Calculated properties

CaMoO3 in C2/c by HSE06 => calculated bandgap energy 1.33 eV
dimanganese nitride (Mn2N) in P42/mnm by r²SCAN => mean imaginary part of the interband dielectric function from 800 to 2500 nm 15
Al2YZn in Cmcm by r²SCAN => Al-site Vzz 1.01 ×10²¹ V/m², electric field gradient asymmetry η at the aluminum nucleus 0.37, absolute value of the nuclear quadrupole coupling constant of aluminum 3.57 MHz, highest nuclear quadrupole resonance frequency of aluminum 1.04 MHz
SrC2O4·H2O in P-1 by r²SCAN => closest H–O contact distance 0.96 Å, closest C–O contact distance 1.25 Å, closest Sr–O contact distance 2.56 Å
Au4GaMg2Y in R-3m by r²SCAN => unscreened Drude plasma energy 5.51 eV, ħω of the lowest plasmon 11.78 eV, −ε1/ε2 at 633 nm 0.49, solar absorptance αs (opaque) 29 %, daylight transmittance of a 10 nm film 20 %, spectral width of the indefinite-permittivity range 0.00 eV
AlIn5La6 in Immm by r²SCAN => absorption cross section per unit volume of a small sphere in water from 400 to 700 nm 18 μm²/μm³, absorption cross section per unit volume of a small sphere in water from 700 to 1350 nm 3.8 μm²/μm³
calcium metastannate (CaSnO3) in C2/c by r2SCAN with spin–orbit coupling => VB spin splitting 0.00 meV, α (VB spin splitting) 0.00 eV Å, conduction-band spin splitting Δc 0.00 meV, SOC-induced spin-splitting parameter α (conduction band) 0.00 eV Å
BiSc2Se in R3m by r²SCAN (remark: metallic, and in good metals electrons carry most of the heat) => B/G ratio 1.68, P-wave velocity VP 4.40 km s⁻¹, transverse elastic wave velocity vt 2.54 km s⁻¹, mean sound velocity vm 2.82 km s⁻¹, Debye temperature θD 292 K, minimum phonon thermal conductivity 0.64 W/(m K)
Li2Mn2OF6 in P-1 by r2SCAN+U => conduction-band density-of-states effective mass 13 m₀, effective density of states in the conduction band at 300 K 1.2e+21 per cm³, energy distance to the next-lowest conduction band with the same spin orientation 0.26 eV, ΔE from CBM to opposite-spin CBM 2.05 eV, effective mass of holes 13 m₀, hole DOS mass mdh 8.4 m₀
Li2VO(SO4)2 in I4cm by r2SCAN+U => band gap pressure coefficient -19.3 meV/GPa, calculated volume deformation potential of the band gap aV 0.73 eV, calculated slope of the minimum direct gap vs. ln(V/V0) 0.72 eV, d ln μ/d ln V of the magnetic moment μ 0.10, K 38.0 GPa
Au4Ga3La2Mg in P-4m2 by r²SCAN => worst-axis resistivity scaling figure of merit ρ0 × λ 27.7 ×10⁻¹⁶ Ω m²
GdKMgSe3 in Cmcm by r2SCAN+rVV10 => energy above the convex hull 67 meV per atom, E_coh 4.30 eV atom⁻¹, density 4.45 g cm⁻³
CaRuRhB2 in I-4m2 by r²SCAN => Ca-site Vzz -4.19 ×10²¹ V/m², electric field gradient asymmetry η at the calcium nucleus 0.00, absolute value of the nuclear quadrupole coupling constant of calcium 4.14 MHz, highest nuclear quadrupole resonance frequency of calcium 0.886 MHz, Ru-site Vzz 12.7 ×10²¹ V/m², electric field gradient asymmetry η at the ruthenium nucleus 0.00
LuO3Y in P63/mmc by r2SCAN shifted to the HSE06 gap => static refractive index n(0) 1.91, clamped-ion dielectric permittivity ε(∞) 3.64, refractive index at 589 nm 1.94, static electronic birefringence 0.060, Δn at 589 nm 0.064, Abbe number 45
RuY2Zn16 in R3m by r²SCAN => Y 4d electron count per atom (filled states) 2.9, EF-referenced center of mass of the occupied Y 4d partial DOS -2.13 eV, Ru 4d electron count per atom (filled states) 8.0, EF-referenced center of mass of the occupied Ru 4d partial DOS -1.78 eV, Zn 3d electron count per atom (filled states) 10, EF-referenced center of mass of the occupied Zn 3d partial DOS -7.69 eV
PaGeO4F in C2/m by r²SCAN => hole eff. mass (20° from [101]) 1.3 m₀, hole eff. mass (2° from [10−1]) 4.4 m₀, hole effective mass along b 5.8 m₀
F5Mn3O in C2/m by r2SCAN+U => magnetic moment at the O site -0.07 μB
Al3La3Sn2 in Cmcm by r²SCAN => unscreened Drude plasma energy 2.31 eV, lowest principal unscreened plasma frequency 2.22 eV, ħω of the lowest plasmon 12.75 eV, solar absorptance αs (opaque) 49 %, daylight transmittance of a 10 nm film 26 %, spectral width of the indefinite-permittivity range 0.00 eV
CaGaI3 in C2/m by r2SCAN+rVV10 => Ga 4s electron count per atom (filled states) 2.0, normalized first moment of the occupied Ga 4s projected density of states about the VBM -3.41 eV, Ga 4p electron count per atom (filled states) 1.1, I 5p electron count per atom (filled states) 5.5, normalized first moment of the occupied I 5p projected density of states about the VBM -2.03 eV
Ag2Sn4Sr3 in C2/m by r²SCAN => plasma frequency 2.80 eV, √⟨v_F²⟩ 4.09 ×10⁵ m/s, ρ0λ product 28.1 ×10⁻¹⁶ Ω m², lowest plasma frequency ωp 2.02 eV, maximum Drude plasma frequency 3.44 eV, ρλ product along the best axis 19.8 ×10⁻¹⁶ Ω m²
MgO10P2Sb2 in P1 by HSE06 => calculated bandgap energy 3.91 eV
C20H13ClS in P-1 by r2SCAN+rVV10 => S-site Vzz -24.5 ×10²¹ V/m², electric field gradient asymmetry η at the sulfur nucleus 0.74, absolute value of the nuclear quadrupole coupling constant of sulfur 41.2 MHz, highest nuclear quadrupole resonance frequency of sulfur 22.4 MHz, Cl-site Vzz 34.8 ×10²¹ V/m², electric field gradient asymmetry η at the chlorine nucleus 0.12
NiRhZn2 in P4/mmm by r²SCAN => plasma frequency 5.37 eV, √⟨v_F²⟩ 6.93 ×10⁵ m/s, ρ0λ product 13.0 ×10⁻¹⁶ Ω m², lowest plasma frequency ωp 5.23 eV, maximum Drude plasma frequency 5.44 eV, ρλ product along the best axis 12.3 ×10⁻¹⁶ Ω m²
Al3CuTi12 in P4/mmm by r²SCAN => average Bader volume of Ti 14.4 Å³, average Bader volume of Cu 21.5 Å³, average Bader volume of Al 22.3 Å³